{"formula": "NaMn2CrO6", "sg": "P63/mcm, No. 193", "xc": "r2SCAN+rVV10", "formation energy [eV/atom]": -2.17}
{"formula": "SrSi2O5", "sg": "C2/c", "xc": "GGA-PBE", "formation energy [eV/atom]": -2.77}
{"formula": "La2O3", "sg": "Pnma, No. 62", "xc": "r²SCAN", "formation energy [eV/atom]": -3.58, "measured": "La2O3 (A-type (hexagonal), P-3m1): formation enthalpy -1793 kJ/mol (298.15 K, combustion calorimetry)"}
{"formula": "TaWS", "sg": "P4/nmm", "xc": "r2SCAN+rVV10", "formation energy [eV/atom]": -0.50}